Calculated properties

formula & system & theory & d(N–N) at the defect [angstrom] \\
\hline
2H-aluminium nitride & Nᵢ center, charge state 0, Cs symmetry & RPBE at r²SCAN's lattice & 1.384 \\